{"formula": "uncovered MgO(100) substrate", "case": "one impact of a neutral 50 eV Ar atom, incident along the normal, aimed at a point 0.1 Å from the middle of the widest gap between the top atoms, on a line that passes 1.40 Å from O at the top and 1.45 Å from Mg at the top, slab at 0 K, at the moment of the greatest force on the projectile", "xc": "r2SCAN", "remark": "not checked against measurements; one trajectory, not a mean", "potential energy V (zero for the slab at rest with the projectile far away) [eV]": 18.96}